DFT results

Li2Mg2HgCd5(100) slab [Amm2]
functional: learned potential, on a structure that it relaxed and DFT didn't
MLIP adsorption energy of O (MLIP-relaxed structure, no DFT relaxation): -1.03 eV
OH adsorption energy E_ads by machine-learned force field (MLFF-optimised geometry, not re-optimised with DFT): -1.52 eV
MLIP adsorption energy of O relative to that of OH (MLIP-relaxed structure, no DFT relaxation): 0.49 eV